Computed values

Calculations on trirutile Cr2MoO6 with r²SCAN+U and HSE06 yield a highest LO frequency of the IR-active modes of 804 1/cm. With r2SCAN, we obtain for BaSiF6 in R-3m (remark: has imaginary modes) a highest LO frequency of the IR-active modes of 823 1/cm. With r²SCAN and r²SCAN+rVV10, we obtain for Sr2ZnBiN in P2_1/m a highest LO frequency of the IR-active modes of 656 1/cm. With r²SCAN+U and HSE06, we obtain for Mg14ZnCoO16 in Pmmm a highest LO frequency of the IR-active modes of 708 1/cm.